DFT results

At the r²SCANh level, ZnNiF6 (space group R-3) shows an electronic band gap (r2SCANh hybrid meta-GGA) of 3.11 eV and an offset of the lowest direct bandgap above the fundamental bandgap with the r2SCANh hybrid functional of 0.00 eV.

According to r2SCAN, the (001) surface of LaRuIrSi2 (space group I-4m2) (slab: large) has an adsorption energy E_ads of H at the r2SCAN level of -0.35 eV, a CO adsorption energy (r2SCAN) of -1.53 eV and a r2SCAN adsorption energy of H relative to that of CO of 1.19 eV.